DFT results

CaPb2S3 in I4/mmm by WC -> electron effective mass 0.23 m₀
CaNiF$_{6}$ in No. 148 by r2SCAN (remark: doubtful) -> electron effective mass 4.65 m₀